First-principles data

ωB97M-V/SMD//B3LYP-D4 run on first transition state (TS1) along the pathway by which HF breaks the Nb–O bond of NbO(OH)2-ONbO(OH)2 (a cluster representing Nb2O5) in water, 3 further explicit waters, etchant at 1 mol/L, a path on which the metal first binds the new group; at this point: Nb-F forms and H transfer finished: Nb–O(leaving group) Wiberg bond index = 0.98, intrinsic atomic orbital partial charge on the central niobium atom = 1.88 e, partial charge on the leaving oxygen from intrinsic atomic orbital analysis = -0.81 e, Nb-F WBO (bond being formed) = 0.08